Computed values

crystal & space group & system & method & remark & result \\
\hline
Aurivillius-phase strontium bismuth tantalate & Cmc21, No. 36 & C_{Bi} & DD-RSH-CAM & a charge may not be stable; a further charge may be stable; this method missed its lab check & q_max (stable charge states) 1 e; lowest thermodynamically stable charge state -1 e \\
In-doped 4H-SiC (P6₃mc, 1.56% of Si sites substituted, 7.6×10²⁰ cm⁻³) & - & periodic array of neutral dopants, site beside 4 C (hexagonal), at the undoped r2SCAN lattice, site symmetry 3m, no spin-orbit coupling & TASK on r2SCAN geometries & not checked against measurements; another form is close in energy, and other methods may prefer it; its carriers are neither clearly free nor bound & total spin moment per impurity 0.17 μ_B; local spin moment m_In 0.01 μ_B; moment carried by the atoms neighbouring indium 0.05 μ_B \\